Computed values

Formula  Case  Theory  Remark  C 1s core-level shift with respect to C bound to 3 H and Al in gaseous TMA [eV]
amorphous SiO2 surface at a coverage of 4.1 OH per nm²  C atom (bonded to 3 H and Al; C-Al 1.96 Å; one of 2 alike) of intact adsorbed AlMe3, areal coverage of 0.69 per square nanometer  HSE06 ΔSCF on r²SCAN+rVV10 geometries  not checked against measurements; one small patch, and a learned potential made the glass; the surface is metastable, as it has a lower form; at best metastable, as a reacted form is lower  -1.36